{"compound": "C14 ZrAl2", "method": "rev-vdW-DF2", "remark": "not checked against measurements", "harmonic free energy of formation at 200 °C [eV/atom]": -0.506, "harmonic free energy of formation at 300 °C [eV/atom]": -0.499, "harmonic free energy of formation at 400 °C [eV/atom]": -0.492}
{"compound": "amorphous Al2O3 MIM capacitor with Pt(111) electrodes", "system": "Al atom (bonded to 3 O at 1.74 to 1.83 Å and 1 Pt at 2.46 Å; 2.3 Å into the amorphous Al2O3 from the electrode's outer plane) in a stack", "method": "PBEsol ΔSCF on r2SCAN geometries", "remark": "atoms' shifts narrowly missed their lab check; one small model of the interface; the oxide's binding energies are probably too high", "core-level Al 2p binding energy (from the Fermi level, calibrated to one measured line) [eV]": 73.54}
{"compound": "aqueous species Mn(NH3)6³⁺", "system": "oct., mult. = 5", "method": "B3LYP-D4/C-PCM with no outer waters", "shortest bond length from Mn to ammonia [Å]": 2.052, "longest bond length from Mn to ammonia [Å]": 2.290}
{"compound": "the gas-phase addition WO2Cl2 + CH4 → W(CH3O)(OH)Cl2", "method": "ωB97M-V//ωB97X-D3(BJ)", "remark": "not checked against measurements; strong spin-orbit coupling is left out", "activation enthalpy at 298 K (from separated reactants, singlet path) [kJ/mol]": 389.3}
{"compound": "2-atom W cluster on bare bixbyite In2O3(111)", "system": "best structure found, including reacted configurations", "method": "r2SCAN+rVV10", "remark": "this method missed its lab check; it reacts with the surface, and a lower structure may well be missing", "binding energy per atom against isolated adatoms (positive if bound) [eV]": -0.23, "energy per atom relative to the bulk metal [eV]": 1.70, "binding energy per atom against free atoms (positive if bound) [eV]": 6.65}
{"compound": "polar Pca2₁ phase of HfO2 with 3.12 cat.% Be and compensating vacancies on 1.56% of O sites", "system": "σ = 0, Hf31BeO63 SQS (one configuration), monodomain, direction 1 = longest axis, direction 3 = +P defined from the fluorite structure", "method": "DFT (LDA)", "remark": "not checked against measurements", "elastic constant C44 [GPa]": 90, "elastic constant C55 [GPa]": 92, "elastic constant C66 [GPa]": 131}
{"compound": "BPSG oxide with atomic ratios B/Si = 3/14 and P/Si = 2/14 (simulation cell Si28B6P4O75)", "system": "reaction Si-O + NH3 → Si-NH2 + H-O of one molecule with one Si-O bond, one representative site, d(Si–O) = 1.61 Å, ∠Si–O–Si = 150°, attacked Si bound to 4 O, leaving O to 2 Si", "method": "transition-state theory on r2SCAN+rVV10", "remark": "not checked against measurements; the glass is a bond-switching model; other bonds change too; includes the molecule's move from another atom, where it may react more easily; no tunnelling or back reaction", "log10 of the prefactor in s⁻¹ (including the zero-point term, 25 °C)": 15.3, "log10 of the rate constant in s⁻¹ (once the molecule is beside the bond, 400 °C)": -2.6, "log10 of the prefactor in s⁻¹ (including the zero-point term, 400 °C)": 14.0, "log10 of the rate constant in s⁻¹ (once the molecule is beside the bond, 900 °C)": 4.1, "log10 of the prefactor in s⁻¹ (including the zero-point term, 900 °C)": 13.6}
{"compound": "HBr-treated Al2O3(0001) (alpha phase, bare before treatment, 5.1 molecules adsorbed per nm²)", "system": "in-plane supercell area: 1.37 nm2", "method": "rev-vdW-DF2//r2SCAN+rVV10", "shift of the vacuum level from the unmodified surface (against the potential deep in the slab) [eV]": 2.12}
{"compound": "amorphous HfO2 with 6.7 OH/nm²", "system": "reaction OH* + triazole → C2H2N3* + H2O (triazole = 1,2,4-triazole), 1.19 nm² surface unit cell, gas-phase pressure of 10 Pa", "method": "transition-state theory on rev-vdW-DF2//r2SCAN+rVV10", "remark": "not checked against measurements; one patch of a glass that a learned potential made", "Arrhenius activation energy of desorption of the gaseous product (250 °C) [eV]": 0.53, "log10 of the rate constant of desorption of the gaseous product in s⁻¹ (250 °C)": 12.1}
{"compound": "Ni(acac) adsorbed on Al/Ni-terminated NiAl(110)", "system": "acac: acetylacetonate", "method": "rev-vdW-DF2", "remark": "this method missed its lab check", "formation energy (against Ni(s), CH4(g), H2O(g) and H2(g)) [eV]": 4.71}
{"compound": "In-Ga-Zn oxide (amorphous, 2:1:3 metal atomic ratio)", "system": "O atom (bonded to 1 In, 1 Ga and 1 Zn; to 1 In, 1 Ga and 2 Zn without the defect; 1.76 Å from the defect) at an O vacancy (charge +2; the missing O was bonded to 2 In, 1 Ga and 1 Zn; nearest metals In at 2.2 Å, Ga at 2.3 Å, In at 2.3 Å, Zn at 2.9 Å and Zn at 3.4 Å)", "method": "LAK on r2SCAN geometries", "remark": "such values missed their lab check; a learned potential made the glass; includes a lasting rearrangement of the glass", "quadrupole coupling C_Q of ¹⁷O [MHz]": 3.58}
{"compound": "glassy InGaZnO4", "system": "O atom (bonded to 1 In, 1 Ga and 1 Zn; to 1 In, 1 Ga and 2 Zn without the defect; 3.12 Å from the defect) at an O vacancy holding one H (charge +1; as H on metal; the missing O was bonded to 2 In and 1 Zn; nearest metals In at 2.1 Å, In at 2.1 Å, Zn at 2.3 Å, Ga at 2.9 Å and Zn at 3.1 Å)", "method": "LAK on r2SCAN geometries", "remark": "such values missed their lab check; a learned potential made the glass; the structure isn't a minimum in HSE06", "quadrupole coupling C_Q of ¹⁷O [MHz]": -2.94}
{"compound": "elementary step SiCl2F* + * → SiClF* + Cl* on tetragonal MoSi2(112) with Si termination", "method": "harmonic transition-state theory on optB88-vdW//rev-vdW-DF2", "remark": "the same calculation in rev-vdW-DF2 missed its lab check on barriers; the saddle has no imaginary mode on a rigid slab", "log10 of the forward rate constant in s⁻¹ (200 °C)": 9.6, "log10 of the forward rate constant in s⁻¹ (300 °C)": 10.1, "log10 of the forward rate constant in s⁻¹ (400 °C)": 10.4, "log10 of the backward rate constant in s⁻¹ (300 °C, per site at unit coverages)": 8.5}
{"compound": "the reaction CH3CH2C* → CH3CHC* + H* on Al-terminated Al3Ta(110)", "method": "optB88-vdW//rev-vdW-DF2", "remark": "not checked against measurements", "reaction energy (each species adsorbed separately) [eV]": 0.46}
{"compound": "germanium–tantalum neutral-atom pair in isolation", "system": "lowest-energy state found, zero impact parameter, as a function of c.m. collision energy", "method": "scalar-relativistic ωB97M-V", "remark": "not checked against measurements; lacks spin-orbit coupling, which matters here", "distance of closest approach (at 1 eV) [Å]": 1.869, "distance of closest approach (at 3 eV) [Å]": 1.786, "distance of closest approach (at 10 eV) [Å]": 1.617, "distance of closest approach (at 30 eV) [Å]": 1.394, "distance of closest approach (at 100 eV) [Å]": 1.124}
{"compound": "SiH(OH)2–GeH3 molecule in water", "system": "reactant state, dash marks the bond to be attacked", "method": "B3LYP-D4/C-PCM", "Si-Ge distance (bond to the leaving group) [Å]": 2.392}
{"compound": "a free-standing (112) film of 8 cation layers cut from tetragonal (P42/nmc) ZrO2", "system": "indexed on a 3.6 × 3.6 × 5.2 Å cell, with 1 × (O replaced by 2 Cl) on each face per 37 Å² cell", "method": "one-shot HSE06 on r2SCAN+rVV10 orbitals and geometries", "remark": "not checked against measurements; it may have no barrier to the lower form; only metastable; the k-mesh can miss a band edge", "ionisation energy (mean of both faces) [eV]": 8.96, "electron affinity (mean of both faces) [eV]": 3.92, "calculated band gap (counting any surface states) [eV]": 5.0}
{"compound": "the reaction Ru(C6H6)(chd)(g) + 24 H2O(g) → Ru(s) + 12 CO2(g) + 31 H2(g)", "system": "chd: 1,3-cyclohexadiene", "method": "ωB97M(2) with measured sublimation enthalpies", "remark": "the same calculation in ωB97M-V missed its lab check", "reaction enthalpy at 298 K [eV]": 8.80}
{"compound": "a-InGaO (In:Ga = 1:1)", "system": "O atom (neighbours Ga at 1.81 Å (which has 4 O), Ga at 1.83 Å (4 O), In at 2.19 Å (6 O); 1.63 Å from the defect) at an O vacancy (charge +2; the missing O was bonded to 1 In and 3 Ga; nearest metals In at 2.0 Å, Ga at 2.3 Å, Ga at 2.5 Å, Ga at 2.6 Å and Ga at 2.9 Å), 1 eV smearing, energy calibration from the experimental ZnO peak position", "method": "r2SCAN with half a core hole", "remark": "not checked against measurements; a learned potential made the glass", "peak cross-section of the O K-edge absorption (1st of 6 peaks) [Mb]": 0.94, "peak cross-section of the O K-edge absorption (2nd of 6 peaks) [Mb]": 1.00, "peak cross-section of the O K-edge absorption (3rd of 6 peaks) [Mb]": 0.63, "peak cross-section of the O K-edge absorption (4th of 6 peaks) [Mb]": 0.60, "peak cross-section of the O K-edge absorption (5th of 6 peaks) [Mb]": 0.61, "peak cross-section of the O K-edge absorption (6th of 6 peaks) [Mb]": 0.63}
{"compound": "In-Ga-Zn oxide (amorphous, 5:1:6 metal atomic ratio)", "system": "O atom (bonded to 1 Ga and 3 Zn; 3.06 Å from the defect) at interstitial H (charge -1; as H on metal; nearest metals Ga at 1.6 Å, Ga at 2.4 Å, Zn at 2.4 Å, Zn at 2.9 Å and In at 3.2 Å)", "method": "LAK on r2SCAN geometries", "remark": "such values missed their lab check; a learned potential made the glass; usually not the lowest form at this charge", "quadrupole coupling C_Q of ¹⁷O [MHz]": -2.21}
{"compound": "bare p(2×2)-reconstructed Si0.5Ge0.5(100) surface with buckled dimers", "system": "one impact of a neutral 25 eV Ar atom, incident along the normal, aimed at a point 0.1 Å from the highest atom, which is Ge, on a line that passes 0.09 Å from Ge at the top and 1.84 Å from Ge 1.7 Å below the top, slab at 0 K, at the moment of the greatest force on the projectile", "method": "PBEsol on r2SCAN geometries", "remark": "not checked against measurements; one trajectory, not a mean", "potential energy (relative to the slab at rest and the projectile far away) [eV]": 15.12}
{"compound": "zincblende SiC", "system": "Ba atom occupying a C lattice site (Ba(C)), charge state +4", "method": "DFT (r2SCAN)", "on-site force constant of Ba (in any direction) [eV/Å²]": 9.6}
{"compound": "a-InZnO (In:Zn = 5:1)", "system": "O atom (bonded to 3 In and 1 Zn at 1.99 to 2.27 Å), pristine structure from quench run 2", "method": "LAK on r2SCAN geometries", "remark": "such values missed their lab check; a learned potential made the glass", "quadrupole coupling C_Q of ¹⁷O [MHz]": 2.17}
{"compound": "In-Ga-Zn oxide (amorphous, 2:1:2 metal atomic ratio)", "system": "In atom (with a share of the trapped electrons; neighbours O at 2.14, 2.18, 2.33 and 2.60 Å; nearest metal In at 2.81 Å; 4.12 Å from the defect) at interstitial H (charge -1; as a hydroxyl; nearest metals Zn at 2.3 Å, Zn at 2.4 Å, In at 2.5 Å, In at 2.7 Å and In at 3.3 Å)", "method": "DFT (r2SCAN)", "remark": "such values missed their lab check, which had only other elements; a learned potential made the glass; metals trap two of the electrons, and in HSE06 such forms are almost never as stable as charge +1; includes a lasting rearrangement of the glass", "quadrupole coupling C_Q of ¹¹⁵In [MHz]": -319, "field-gradient asymmetry η": 0.57}
{"compound": "substitutional In on one Si site 2.7 Å below the Si-terminated IrSi(011) surface", "system": "axis convention b < a < c", "method": "BEEF-vdW on rescaled rev-vdW-DF2 geometries", "remark": "the same calculation in rev-vdW-DF2 missed its lab check on pure metals; reference state: a whole plane shifted sideways, so it may depend on the slab's size", "segregation energy (from the like site 4.5 Å deep, negative if this site is favored) [eV]": -0.25}
{"compound": "amorphous SiO2 with 4.1 Si-CH3 per nm²", "system": "C atom (bonded to 3 H and Al; one of 3 alike) of intact adsorbed AlMe3, coverage 0.69 per nm²", "method": "PBEsol ΔSCF on r2SCAN+rVV10 geometries", "remark": "not checked against measurements; one small patch, and a learned potential made the glass; at best metastable, as a reacted form is lower", "core-level C 1s binding-energy shift (relative to C bonded to 3 H and Al in gaseous AlMe3) [eV]": -1.87}
{"compound": "pair of neutral Al atoms in vacuum", "system": "lowest electronic state identified", "method": "scalar-relativistic r2SCAN", "highest occupied orbital energy (0.8 Å apart) [eV]": -5.44, "highest occupied orbital energy (0.9 Å apart) [eV]": -5.34, "highest occupied orbital energy (1 Å apart) [eV]": -5.26, "highest occupied orbital energy (1.1 Å apart) [eV]": -5.16, "highest occupied orbital energy (1.2 Å apart) [eV]": -5.01, "highest occupied orbital energy (1.3 Å apart) [eV]": -5.15}
{"compound": "Mo substituting for Ti at the (011) twin boundary in C54 TiSi2", "system": "0.88 solute atoms per nm², axes named a < b < c", "method": "DFT (r2SCAN)", "remark": "the solute's site lies off the boundary plane", "shortest Mo-Si distance [Å]": 2.49, "Bader charge of the Mo solute [e]": 0.21, "expansion normal to the boundary, relative to the clean one [Å]": -0.01}
{"compound": "gaseous SnEt", "system": "name: ethyltin", "method": "ωB97M-V//ωB97X-D3(BJ)", "Sn 5p share of the extra electron's orbital in the relaxed anion [%]": 98, "root-mean-square radius of the extra electron's orbital in the relaxed anion [Å]": 2.2}
{"compound": "reaction Al(C2H5)2(Cp)* → Al(C2H5)2* + (Cp)* on Al/Rh-terminated RhAl(110)", "method": "harmonic transition-state theory on r2SCAN+rVV10//rev-vdW-DF2", "remark": "the same calculation in rev-vdW-DF2 missed its lab check on barriers", "log10 of the forward rate constant in s⁻¹ (200 °C)": 6.8, "log10 of the forward rate constant in s⁻¹ (300 °C)": 8.1, "log10 of the forward rate constant in s⁻¹ (400 °C)": 9.1, "log10 of the backward rate constant in s⁻¹ (300 °C, per site at unit coverages)": 8.0, "log10 of the reaction probability per collision from the gas (300 °C)": 0.0}
{"compound": "the gas-phase reaction GeI4 → GeI3 + I", "method": "a collision-limit estimate on ωB97M(2)//PBE0-D3(BJ)", "remark": "not checked against measurements", "log10 of an upper bound on the high-pressure rate constant in s⁻¹ (200 °C)": -7.2, "log10 of an upper bound on the high-pressure rate constant in s⁻¹ (300 °C)": -2.8, "log10 of an upper bound on the high-pressure rate constant in s⁻¹ (400 °C)": 0.2}
{"compound": "Se vacancy with added F near the interface of amorphous HfO2 on monolayer WSe2", "system": "1.6 Å from interface 1 in monolayer WSe2", "method": "r2SCAN+rVV10", "remark": "one site in one model; includes a wider rearrangement of the stack; its depth differs with its charge; not checked against measurements", "binding energy (positive if bound) relative to interstitial F 1.8 Å into the amorphous HfO2 (Fermi level at mid-gap of monolayer WSe2) [eV]": 0.71, "binding energy (positive if bound) relative to interstitial F 1.8 Å into the amorphous HfO2 (Fermi level at the CBM of monolayer WSe2) [eV]": 0.28}